formula & symmetry & theory & result & experiment \\
\hline
BaMgLi$_2$V$_2$O$_8$ & P$\bar{3}$ & HSE & theoretical density 3.961 g/cm3; mean nearest-neighbour distance 1.848 Å; unit-cell parameter a 5.227 Å; c 7.184 Å; average nearest-neighbor distance at the 4-coordinate Li site 1.993 Å & - \\
MgGeN$_2$ & I$\bar{4}$2d & r²SCAN & theoretical density 4.425 g/cm3; mean nearest-neighbour distance 1.923 Å; unit-cell parameter a 4.676 Å; c 8.577 Å; average bond length from N to its 4 closest atoms 1.976 Å & MgGeN2 (Pna21): density 4.41 g/cm³ (X-ray density, X-ray powder diffraction) \\